compound	symmetry	case	functional	remark	result
bixbyite In2O3	Ia-3	Al on In's site next to Ga on In's site, charge +1, spin 1/2, on the In site with 6 O at a mean 2.18 Å and the In site with 6 O at a mean 2.19 Å, about C1 symmetry, nucleus: In with 6 O at 2.12 to 2.22 Å, 2.22 Å from the atom with the most spin	PBEsol on HSE06 geometries	-	quadrupole coupling eQVzz/h of ¹¹⁵In -101 MHz; net spin on the atom (in its Voronoi cell) -0.006 electrons
the reaction Hf(NH2)F* → Hf(HF)(NH)* on Hf/N-terminated HfN(100)	-	-	RPBE//rev-vdW-DF2	the path's real top is probably higher; probably too high; only an estimate, as no saddle converged; a reactant or product has no intact minimum	activation barrier from the adsorbed reactant 2.64 eV
zinc-blende SiGe	F-43m	Hg on Si's site, an ordered alloy, charge +1, spin 3/2, about Td symmetry, nucleus: Si with 4 Ge at 2.40 Å, 6.8 Å from the atom with the most spin, mean of 12 alike, the higher in isotropic coupling's size of 2 such	PBEsol on HSE06 geometries	the ground state is unsure; probably depends on the cell's size; sensitive to the k-mesh; the isotropic part lacks core polarization	isotropic ²⁹Si hyperfine coupling a 0.61 MHz; axial ²⁹Si hyperfine coupling b (A∥ = a + 2b) -0.20 MHz
RuTi	Pm-3m	Os substituting for Ru, chemical potentials bounded by the elemental phases or spontaneous vacancy formation, competing compounds not considered	optB86b-vdW on r2SCAN geometries	not checked against measurements	solution energy (Ru-rich, Os from bulk Os) 0.07 eV; solution energy (Ti-rich, Os from bulk Os) -1.46 eV
W	Im-3m	ordered alloy with Se substituting for 1 of 16 W atoms, neutral W<sub>15</sub>Se supercell, space group Pm-3m, uniaxial tension along [100], transverse stresses relaxed	r2SCAN	-	volume change (at 15% tensile strain) 4.4 %; volume change (at 16.2% tensile strain) 4.5 %; volume change (at 17.5% tensile strain) 4.5 %
HF-assisted H<sub>2</sub>O<sub>2</sub> oxidation of the Si-Si bond of the Si model cluster SiH<sub>2</sub>(OH)-SiH<sub>3</sub> in aqueous solution	-	multi-step oxidation pathway, 3 extra explicit waters, 1 mol L⁻¹ pre-associated etchant	ωB97M-V/SMD//B3LYP-D4	this method missed its lab check; the change with temperature is unreliable	Gibbs energy barrier at 80 °C (largest rise from the reactants or any minimum reached first) 109.8 kJ/mol; log10 of the Eyring rate per bond in s⁻¹ (80 °C, 1 mol/L of preassociated etchant) -3.4
SiO<sub>2</sub>/Si<sub>3</sub>N<sub>4</sub> stack	-	N vacancy with added Cl (charge 0; 1.9 Å into the amorphous SiO2 from the interface; nearest its centre are Cl at 0.0 Å, Si at 2.1 Å and Si at 2.2 Å) in a stack	PBEsol on HSE06 geometries	atoms' shifts narrowly missed their lab check; one small model of the interface; atoms move off their sites	initial-state O 1s binding-energy shift caused by the defect (one atom 2.9 Å from the defect's centre) 0.70 eV; initial-state O 1s binding-energy shift caused by the defect (one atom 3.1 Å from the defect's centre, the lower in value of 2 sorts there) 0.06 eV; initial-state O 1s binding-energy shift caused by the defect (one atom 3.1 Å from the defect's centre, the higher in value of 2 sorts there) 0.25 eV; initial-state N 1s binding-energy shift caused by the defect (one atom 3.2 Å from the defect's centre, the lower in value of 2 sorts there) 1.01 eV; initial-state N 1s binding-energy shift caused by the defect (one atom 3.2 Å from the defect's centre, the higher in value of 2 sorts there) 1.14 eV; initial-state N 1s binding-energy shift caused by the defect (one atom 3.3 Å from the defect's centre) 0.60 eV
zinc-blende GaP	F-43m	complex of a vacant Ga site and S substituting for P, most favourable atomic arrangement for each defect charge	HSE06	the spin is unsure; not checked against measurements	change in formation energy at a hydrostatic volume change of -1.5% (charge 0) -74 meV; change in formation energy at a hydrostatic volume change of +1.5% (charge 0) 52 meV; change in formation energy at -2% biaxial strain in the (001) plane in the most favourable orientation (charge 0) -186 meV; change in formation energy at +2% biaxial strain in the (001) plane in the most favourable orientation (charge 0) 8 meV; change in formation energy at -1% strain under uniaxial stress along [110] in the most favourable orientation (charge 0) -64 meV; change in formation energy at +1% strain under uniaxial stress along [110] in the most favourable orientation (charge 0) -12 meV
clean Si-Co-Si trilayer-terminated CoSi<sub>2</sub>(111)	-	N atom (bonded to 2 C and Al) of intact adsorbed Al(NMe2)3, areal coverage of 0.91 per square nanometer	RPBE ΔSCF on r2SCAN+rVV10 geometries	its lab check passed, but had no case like this; the hole is probably overscreened in this small cell	core-level N 1s binding energy (from the Fermi level, calibrated to one measured line) 397.69 eV
AlN:S (P63mc, [S] = 3.0×10²¹ cm⁻³, 6.25% of N sites)	-	periodic dopants in charge state q = 0, undoped lattice parameters from r2SCAN, w/o SOC	r2SCAN	not checked against measurements; one dopant per cell can't show mixed charge states	number of free carriers per dopant in the host's bands 0.00
the reaction chd* → cyclo[CH2CHCHCHCHCH]* + H* on Ru(0001) precovered with 5.9 CH3 per nm²	-	1.02 nm² cell, chd: 1,3-cyclohexadiene	RPBE//rev-vdW-DF2	-	energy of the transition state less that on the clean surface, both relative to the gas 1.84 eV
bare (110)-oriented GaSb substrate	-	etch step *Ga + *SbH2 + HCl(g) → *Ga-Cl + SbH3(g) (HCl turning SbH2 into SbH3; once the site has reacted with 2 HCl), periodic slab with a lateral area of 1.58 nm²	rev-vdW-DF2//r2SCAN+rVV10	not checked against measurements; a higher saddle may lie on the way; the saddle covers only a later part of the step; the saddle covers only part of the step	reverse barrier (from the adsorbed products) 0.14 eV
thermal ALD of TiSi<sub>2</sub> with TiF<sub>4</sub> precursor followed by SiH<sub>3</sub>Cl co-reactant on TiSi<sub>2</sub>(021) (C49 phase, Si termination, a < c < b)	-	doses: 10 Pa for 2 s then 100 Pa for 10 s, with 5 s purges	a mean-field microkinetic model on rev-vdW-DF2 (worse than guessing on published processes)	this model missed its lab check; some by-products' volatility is assumed; saturation is unsure, as dense layers rebuild the surface; self-limited growth; the amount may depend on the film's assumed reach	net Si growth per cycle (400 °C) 6.8 atoms/nm²; net Ti growth per cycle (400 °C) 3.4 atoms/nm²
16-formula-unit cell of α-PbO<sub>2</sub>-phase TiO<sub>2</sub> containing 1 Sc and 1 P in place of Ti atoms	-	lowest in energy of the arrangements tried, cell shape and volume relaxed, space group P1	HSE06 on r2SCAN+rVV10 geometries	not checked against measurements; the α-PbO2-type cell's phonons weren't tested	calculated band gap 4.31 eV
interstitial oxygen near the interfaces of a Hf<sub>0.5</sub>Zr<sub>0.5</sub>O<sub>2</sub>/SiO<sub>2</sub> bilayer dielectric on Si(001)	-	3.2 Å into the amorphous Hf0.5Zr0.5O2 from interface 3, the second interface of SiO2 with Hf0.5Zr0.5O2, bonded to 1 Hf + 2 Zr at charge -2	HSE06	one site in one model	net spin moment (charge state -2) 0.00 μB; length of the O atom's shortest bond, to Zr (charge state -2) 2.028 Å; intrinsic atomic orbital (IAO) charge of the O atom (charge state -2) -0.82 e
atomic H adsorbed on Si-terminated PtSi(011) (axes b < a < c) precovered with 7.6 F per nm²	-	1.58 nm² cell	optB88-vdW//rev-vdW-DF2	the same calculation in rev-vdW-DF2 missed its lab check on clean surfaces; the surface itself rearranges; the layer rearranges into a lower form than its reference; an adsorbed state may be short-lived; the layer has a lower arrangement that the search missed; may include a further rebuilding of the surface	formation energy (against H2(g)) 0.03 eV; change in adsorption energy from the clean surface (positive if weaker) 0.66 eV
a-HfO<sub>2</sub> with 6.7 OH/nm²	-	reaction O-AlMe2* + H2O → O-AlMe(OH)* + CH4 (co-reactant's ligand exchange; following O-H* + AlMe3 → O-AlMe2* + CH4; the grafted Al is bonded to one O and one OH of the surface), 1.19 nm² slab cell	rev-vdW-DF2//r2SCAN+rVV10	r2SCAN+rVV10 missed its lab check on barriers; a higher saddle may lie on the way; one patch of a glass that a learned potential made; other bonds change too; the barrier may be largely the molecule's release from another site	reverse barrier (from the adsorbed products) 1.25 eV
amorphous SiOCN containing 11 atomic percent hydrogen (modeled as Si<sub>40</sub>O<sub>40</sub>N<sub>18</sub>C<sub>10</sub>H<sub>14</sub>)	-	reaction Si-C + HCl → Si-Cl + H-C of one molecule with one Si-C bond, one typical bond, r = 1.88 Å, θ(Si–C–X) = 106°/107°/120°, nearest neighbors of attacked Si: 2 O and 2 C, of leaving C: 2 H and 2 Si	r2SCAN+rVV10	this method missed its lab check on reaction energies; the glass is a bond-switching model	reaction energy (from the free gas and the empty glass, negative if favourable) -0.09 eV
Ga3AlP4	P-43m	In on Ga's site, an ordered alloy	DD-RSH-CAM	-	only stable charge 0.00 e
amorphous In-Ga oxide (In:Ga = 1:2)	-	Ga atom (neighbours O at 1.81, 1.85 and 1.90 Å; H at 1.58 Å; nearest metal In at 2.95 Å; 1.58 Å from the defect) at an O vacancy holding one H (charge 0; as H on metal; the missing O was bonded to 1 In and 3 Ga; nearest metals Ga at 1.4 Å, Ga at 2.2 Å, In at 2.3 Å, Ga at 2.7 Å and Ga at 3.3 Å)	LAK on r2SCAN geometries	a learned potential made the glass; it may ionize in a larger cell; this form is never the stable one in HSE06	net s spin on the atom (in its PAW sphere) 0.047 electrons; net p spin on the atom (in its PAW sphere) 0.047 electrons; net d spin on the atom (in its PAW sphere) 0.000 electrons
bare β-Si3N4(0001)	-	F atom (bonded to Si of the surface; F-surface Si 1.57 Å) of the adsorbed product of the step WF5* → WF4* + F* (earlier: WF6 dissociates at its bond to F), coverage 0.67 per nm²	HSE06 ΔSCF on r2SCAN+rVV10 geometries	not checked against measurements; the surface is metastable, as it has a lower form; the product may have lower forms	core-level F 1s binding-energy shift (relative to F bonded to W in gaseous WF6) -2.72 eV
Sn-substituted InAs (F-43m, 1.56% Sn occupancy on the As site, 2.8×10²⁰ cm⁻³)	-	non-SOC calculation, ordered array of charge-neutral dopants, undoped r2SCAN+rVV10 cell parameters	TASK on r2SCAN geometries	not checked against measurements; its carriers are neither clearly free nor bound; the valence band edge is ill-defined	calculated mean energy of the impurity band in the gap (above the valence band edge) 0.08 eV; calculated bottom of the impurity band in the gap (above the valence band edge) 0.03 eV; calculated top of the impurity band in the gap (above the valence band edge) 0.17 eV; filling of the impurity band in the gap 72 %; share on Sn of the impurity band in the gap 16 %; share on Sn's neighbors of the impurity band in the gap 13 %
the gas-phase oxidative addition Rh(C2H4)2(acac) + CH4 → RhH(C2H4)2(acac)(CH3)	-	acac: acetylacetonate	transition-state theory with Eckart tunneling on ωB97M-V//ωB97X-D3(BJ)	this method missed its lab check on rates; may be far slower at low pressure	log10 of the rate constant in cm³ molecule⁻¹ s⁻¹ (100 °C, high-pressure limit) -34.9; log10 of the rate constant in cm³ molecule⁻¹ s⁻¹ (200 °C, high-pressure limit) -30.1; log10 of the rate constant in cm³ molecule⁻¹ s⁻¹ (300 °C, high-pressure limit) -27.0; log10 of the rate constant in cm³ molecule⁻¹ s⁻¹ (400 °C, high-pressure limit) -24.8
MoSi<sub>2</sub>	I4/mmm	Nb substituting for Si, chemical potentials bounded by the elemental phases or spontaneous vacancy formation, competing compounds not considered	PBEsol on r2SCAN geometries	not checked against measurements; may not be converged with the cell's size	solution energy (Mo-rich, Nb from bulk Nb) 1.80 eV; solution energy (Si-rich, Nb from bulk Nb) 2.70 eV